Ir(111) with adsorbed IrH(CO)3 | rev-vdW-DF2 | minimum Ir-Ir bond length between adsorbate and surface: 2.63 Å | minimum bond length from adsorbed-species carbon to surface iridium: 1.96 Å | minimum bond length from adsorbed-species hydrogen to surface iridium: 1.69 Å | longest Ir-C bond length in the adsorbate: 2.17 Å | longest C-O bond length in the adsorbate: 1.18 Å | intra-adsorbate Ir–H bond length: 1.88 Å